- gaseous [Lu(OEt)3]2: PBE0-D3(BJ) dipole moment 0.01 D, E_HOMO -6.94 eV, theoretical E_LUMO − E_HOMO 6.36 eV, zero-point vibrational correction 1099.5 kJ/mol, standard molar entropy at 298 K 858 J/(mol K), calculated harmonic wavenumber of the strongest IR absorption band 1212 1/cm